First-principles data

MgGaVO₄ (space group P4₁22)
functional: r2SCAN meta-GGA
Neel temperature: 41 K
mean-field transition temperature TMF: 292 K
paramagnetic Curie–Weiss temperature: -300 K
energy span of the magnon dispersion: 78 meV
spin-wave velocity vsw (maximum): 24 km s⁻¹
slowest spin-wave velocity vsw: 5.9 km s⁻¹

FeInGaO4 (space group Imma)
functional: r²SCAN+U
Neel temperature: 15 K
mean-field transition temperature TMF: 26 K
paramagnetic Curie–Weiss temperature: -44 K
energy span of the magnon dispersion: 4.5 meV
spin-wave velocity vsw (maximum): 2.1 km s⁻¹